{"compound": "surface obtained by adsorbing 7.8 HF per nm² on the bare (101) face of anatase TiO₂", "system": "surface unit cell of 1.16 nm²", "method": "r2SCAN+rVV10", "remark": "a rebuilt layer, which a real surface needn't reach; from a provisional projection", "⟨ICOHP⟩ of F–Ti bonds, added F bound to 1 Ti [eV]": -5.22, "mean F-Ti bond order (ICOBI) for added F bonded to 1 Ti": 0.73}